Simulation summary

Within DFT-PBEsol, Na2ZnSnSSe3 [Cm, monoclinic] is found to have a mean distance from the Zn site to its 4 nearest neighbours of 2.434 Å.
Within DFT-PBEsol, CsH3Zn2S2O10 [C2/m] is found to have a mean distance from the Zn site to its 4 nearest neighbours of 2.057 Å.
Zn6S3SeTe2 [Cm, monoclinic] was studied in DFT-PBEsol, where its mean distance from the Zn site to its 4 nearest neighbours equals 2.449 Å.
Zn8SeS3Te4 [C2, monoclinic] was studied in DFT (r2SCAN), where its mean distance from the Zn site to its 4 nearest neighbours equals 2.509 Å.
zinc orthostannate [C2/m, monoclinic] was studied in DFT (r2SCAN), where its mean distance from the Zn site to its 4 nearest neighbours equals 1.974 Å.
Within hybrid DFT (HSE06), AgZn2GaS2Se2 [Cm, monoclinic] is found to have a mean distance from the Zn site to its 4 nearest neighbours of 2.441 Å.
Within DFT (r2SCAN), Cd4ZnS3Te2 [Cm, monoclinic] is found to have a mean distance from the Zn site to its 4 nearest neighbours of 2.559 Å.
Within DFT (r2SCAN), ZnScAlSe2Te2 [C2, monoclinic] is found to have a mean distance from the Zn site to its 4 nearest neighbours of 2.582 Å.
Ag4Zn2SiGeSe4Te4 [C2, monoclinic] was studied in hybrid DFT (HSE06), where its mean distance from the Zn site to its 4 nearest neighbours equals 2.568 Å.